Calculated properties

crystal, space group, method, result
CuBe6, R-3, r²SCAN, volume 8.4 Å³ per atom
MnFeSi2, #4, r²SCAN, net magnetic moment 0.79 μB per atom